At the DD-PBE0 on HSE06 geometries level, bromine on the oxygen site (Br_O) in monoclinic hafnium oxide (P21/c) (charge 0, spin 1/2, on the O site with 3 Hf at a mean 2.08 Å, about C1 symmetry, nucleus: Br with 3 Hf at 2.49 to 2.68 Å and 4 O at 2.60 to 2.84 Å, part of the defect, 2.49 Å from the atom with the most spin) (remark: the isotropic part lacks core polarization) shows a ⁷⁹Br Fermi contact coupling of -17.9 MHz and an anisotropic ⁷⁹Br hyperfine constant b (A∥ = a + 2b) of -2.80 MHz.